Crystal; System; Theory; Remark; Result
OH-covered Si(111), one OH per surface Si, after OH→F exchange of 0.9 groups per nm²; reaction OH(surface) + HF(g) → F(surface) + H2O(g), 1.15 nm² surface cell; RPBE//r²SCAN+rVV10; r2SCAN+rVV10 missed its lab check on metals; mean reaction energy (from zero up to this coverage) -0.37 eV
bare cubic TaN(100), distorted; "reaction MoO2Cl* → MoO2* + Cl* (further dissociation; following MoO2Cl2 → MoO2Cl* + Cl*; the grafted Mo is bonded to one N and one Ta of the surface), 1.54 nm² cell"; RPBE//r²SCAN+rVV10; "not checked against measurements; its electronic state is in doubt; other bonds change too; the ideal slab's distortion is peculiar to this cell; the starting surface has a lower form"; reaction energy -0.79 eV
FeSi-type RuSi; Pt_{i} defect; r²SCAN with HSE06 band edges; "a lower state may be missing; this method missed its lab check"; highest stable charge 1 e
a-InZnO (In:Zn = 1:1); O atom (neighbours Zn at 2.06 Å (which has 4 O), Zn at 2.17 Å (5 O), In at 2.22 Å (6 O), In at 2.29 Å (6 O), In at 2.29 Å (6 O)), quenched, defect-free, sample ID 6, 1 eV broadening applied, energy calibrant: measured ZnO peak; r²SCAN with a full core hole; "such values missed their lab check; a learned potential made the glass"; "onset of the O K-edge absorption (where the cross-section reaches 0.25 Mb) 532.16 eV; centroid of the O K-edge absorption (over 528 to 548 eV) 538.06 eV; peak energy of the O K-edge absorption (1st of 3 peaks) 534.0 eV; peak energy of the O K-edge absorption (2nd of 3 peaks) 536.0 eV; peak energy of the O K-edge absorption (3rd of 3 peaks) 539.4 eV"
rutile TiO2; Al_{Ti}–Ga_{Ti}, charge -1, spin 1/2, about C1 symmetry, nucleus: O with 2 Ti at 1.89 to 1.99 Å and 1 Al at 1.94 Å, 2.69 Å from the atom with the most spin, mean of 2 alike; r²SCAN on HSE06 geometries; this charge is never the stable one; net spin on the atom (in its Voronoi cell) 0.035 electrons
the reaction Mo(NH3)P(PF3)* → MoP(PF3)* + NH3* on Mo/N-terminated β-Mo2N(001); -; r²SCAN+rVV10//rev-vdW-DF2; the same calculation in rev-vdW-DF2 missed its lab check; activation barrier from the adsorbed reactant 0.72 eV
α-cristobalite SiO2(101) with a single-silanol density of 4.9 nm⁻²; band of the antisymmetric N-H stretch of NH2 bonded to Hf (one mode per cell) at the reacting site after the step O-HfBr3* + NH3 → O-HfBr2(NH2)* + HBr (earlier: HfBr4 binds at O-H and loses Br as HBr), cell area 1.6 nm²; rev-vdW-DF2; "not checked against measurements; the product may have lower forms"; infrared intensity (per cell, field normal to the surface) 7.8 km/mol
m-ZrO2; Co_{Zr} defect, charge -2, spin 3/2, about C1 symmetry, nucleus: Co with 6 O at 2.06 to 2.32 Å, part of the defect and with the most spin; HSE06; "transition-metal guests' couplings missed their lab check; the orbital term is left out, and may be large"; "principal ⁵⁹Co hyperfine value (smallest in size) -144 MHz; principal ⁵⁹Co hyperfine value (middle in size) -175 MHz; principal ⁵⁹Co hyperfine value (largest in size) -205 MHz; core-polarization part of the isotropic ⁵⁹Co hyperfine coupling -239 MHz"